In2AlPAs2 in No. 44, shear strain of +4.5% between the [010] and [001] directions
functional: optB86b-vdW
electron band mass: 0.05 mₑ

monoclinic AlNbO4 in C2/m
functional: r2SCAN meta-GGA
remark: doubtful
electron band mass: 1.40 mₑ

rutile stannic oxide in No. 136, at 4 GPa
functional: GLLB-SC
electron band mass: 0.26 mₑ
observed: SnO2 (P42/mnm) at ambient pressure: electron mass = 0.3 m_e (density-of-states)

Mg6CdZnO8 in No. 123, -1% uniaxial deformation along [001]
functional: DFT (PBEsol)
electron band mass: 0.27 mₑ

SnGe3Se4 in Pm, -2% uniaxial strain along [100]
functional: r2SCAN meta-GGA
electron band mass: 0.22 mₑ

Ga4TeSe2S in No. 156
functional: vdW-DF-cx
electron band mass: 0.12 mₑ

silicon dioxide in No. 5
functional: PBE+D3(BJ)
electron band mass: 0.58 mₑ
observed: SiO2 (amorphous): electron mass = 0.5 m_e (film, tunnelling effective mass, thermally grown thin oxide, Fowler-Nordheim tunnelling)

Cs2SiCl2F4 in No. 139, biaxial ε_∥ = -0.5%, (110) plane
functional: DFT (PBEsol)
electron band mass: 0.50 mₑ